Calculated properties

With r2SCAN, we obtain for LaPtAlN [P4/nmm] an interband contribution to ε2 at 0.5 eV of 6.5, an interband contribution to ε2 at 0.75 eV of 14, an interband contribution to ε2 at 1 eV of 11, an interband contribution to ε2 at 1.25 eV of 9.1, an interband contribution to ε2 at 1.5 eV of 6.8 and an interband contribution to ε2 at 2 eV of 4.3.